DFT results

[PET-OMat-S (machine-learned potential)] Ga2AlAsSb2 in P3m1, +2.25% uniaxial strain along [0001]: lowest optical phonon at the zone centre (negative if imaginary) = 44.86 cm⁻¹
[rMS-RPBEl] Cs3TeO4F in P-43m, cubic, biaxial ε_∥ = -1.5%, (111) plane: energy relative to the unstrained cell = 1.554 meV/atom, mean in-plane stress, positive in tension = -0.460 GPa
[hybrid DFT (HSE06)] SnSe2O6 in P21/c, -2.4% biaxial strain in the (100) plane: longest distance from O to its first shell of neighbours = 1.703 Å, strain normal to the (100) plane = 1.602 %
[SevenNet-0 (machine-learned potential)] Mn5Fe in Cmmm: energy of formation = 0.0 eV per atom